According to PBEsol, atomic F_ads on the (111) face of copper (space group Fm-3m) (unreconstructed vicinal (557) surface, close-packed A-type steps (square microfacet), terrace width 12.4 Å, one F per 7.6 Å of step length, F at a mid-terrace fcc hollow site, bound to 3 terrace Cu atoms) (remark: converged only to about 0.04 eV) has a change in the work function from the clean surface's of 0.18 eV.